* Rb2K2HClBr2 in P2/m: DFT-LDA (remark: doubtful: it includes the strain energy of another functional's geometry) ΔE_mix vs. P2/m K4HClBr2 and P2/m Rb4HClBr2 11.48 meV atom⁻¹
* (001) AuLi2Sn2 surface in #141, 19.6-Å-thick slab: r²SCAN γ_surf 0.99 J m-2
* (11-20) O6Pb3Sn surface in #148, 8.9-Å-thick slab: HSE ⟨dNN⟩ 2.082 angstrom, distance between the top and bottom atomic planes of the slab 8.126 angstrom, minimum distance between any two atoms 1.958 angstrom
* AlBaSrZn in #160: MACE-MPA-0 (machine-learned potential) (remark: doubtful: it relaxed to a cell whose proportions differ from the given one's by over 8%; without LO-TO splitting) highest-frequency Γ mode without LO–TO splitting 208 cm-1
* TlAlI4 in P21/c: revTPSS calculated widest band gap in the vicinity of the Fermi level 3.700 eV, calculated energy gap between occupied and unoccupied states 3.700 eV
* BaPt3Cu2 in P6/mmm, Rb substituting for Ba, 1 in 6: HSE (remark: doubtful) substitution energy E_sub 2.88 eV
* In5La4Y in #123: r²SCAN atomic volume 30.0 Å3/atom
* F4O4UW, freestanding sheet: GGA-PBEsol ⟨dNN⟩ 1.905 angstrom, thickness excluding van der Waals radii 3.542 angstrom, a 3.952 angstrom, b 6.964 angstrom, average distance from U to its 2 nearest neighbors 1.746 angstrom, average distance from W to its 2 nearest neighbors 1.771 angstrom
* MnRu4Ge3 in I4/mmm, Sb substituting for Ge (14-fold site), 1 in 12: r²SCAN electronic density of states near the Fermi level (within about 0.4 eV) 0.431 states/eV per atom, total magnetization of the cell 0.050 Bohr magnetons, maximum local spin moment 3.595 Bohr magnetons
* BaCdOSe in #186, neutral vacancy on the O sublattice, 32-atom supercell, referenced to the pure elements: r²SCAN E_f 3.97 eV
* Hf2MoSi2Ta in #26: r²SCAN a 3.532 angstrom, b 8.305 angstrom, c 6.934 angstrom
* Ga2In4Se3Te3 in #8, As substituting for Te (next to 2 Ga and 1 In), substitution level 1/9: r2SCAN+D3(BJ) a 20.52 angstrom, b 4.079 angstrom, c 9.630 angstrom, doped-site bond distance d_avg, averaged over the 3 nearest neighbours 2.475 angstrom, relative change in volume per atom -1.699 %